Calculated properties

Crystal; System; Functional; Remark; Result
monoclinic HfO2(001) after amination, bearing bridging NH2 at 3.8 nm⁻² and bridging OH at 3.8 nm⁻²; those unreacted O-H bonds that were held in place (1 per cell) around the step N-H* + HfCl4 → N-HfCl3* + HCl, simulation cell of 1.1 nm²; finite-field PBEsol; "not checked against measurements; the product may have lower forms; each bond is taken as a local mode"; sum of the infrared intensities of their stretching vibrations after the step, for light polarized along the surface normal 2 km/mol
MoI4 + Si2H6 → Mo(SiH3)I3 + SiH3I (silylation, gas phase); -; r2SCAN-D4 on a saddle from the learned potential OrbMol-v2; "not checked against measurements; DFT didn't confirm this saddle"; transition-state electronic energy relative to the separated reactants, triplet path 91.7 kJ/mol